DFT results

According to r2SCANh, ZrGe8Si15S48 (P1) has a volume of 23 Å³/atom.
At the r2SCAN+U level, monoclinic RhTi7Si8O28 (C2) shows a volume of 11 Å³/atom.